DFT results

Crystal, Symmetry, Functional, Bulk modulus B_0 [GPa]
CaBi2XeO4, "P4/mmm, No. 123", r²SCAN+rVV10, 31
CrRu, "Cmcm, No. 63", DFT-r2SCAN, 193
LuTi2B6, "P6/mmm, No. 191", DFT-r2SCAN, 231
SrPbI, "P4/nmm, No. 129", DFT-r2SCAN, 28
HfPt2, "I4/mmm, No. 139", DFT-r2SCAN, 209
La2O2(CN2), P-3m1, DFT-r2SCAN, 105
HfIr2Be3, P6/mmm, DFT-PBE, 190
Ba2ZnBi2, "Ibam, No. 72", r²SCAN+rVV10, 33
Ti2CO, R-3m, DFT-PBE, 223
SrAgBi, "P6_3mc, No. 186", DFT-r2SCAN, 37
YGeB, P-6m2, DFT-r2SCAN, 121
GdIrIn, "P-62m, No. 189", DFT-r2SCAN, 116
Lu2Cr15Al2, "R-3m, No. 166", DFT-PBE, 182
TlMn2CrO6, "Cm, No. 8", r²SCAN+rVV10, 73
Nb4ReRu3, Im-3m, DFT-PBE, 243
CaSi5P5F2, "R3m, No. 160", r²SCAN+rVV10, 43
Ge3SiO8, Cmmm, DFT-r2SCAN, 266
Ce2ZrO6, "P-3m1, No. 164", DFT-r2SCAN, 207
NdTiGe, P4/nmm, DFT-PBE, 73
GdYB4C4, "P4/m, No. 83", DFT-r2SCAN, 183
Ce3PbB, "Pm-3m, No. 221", DFT-r2SCAN, 26
Sc3Ni2CuGa3, "P-62m, No. 189", DFT-r2SCAN, 116
Ca2Ni4GaSi3, "P4mm, No. 99", DFT-r2SCAN, 105
Ge3O4F4, "P2_1/c, No. 14", r²SCAN+rVV10, 79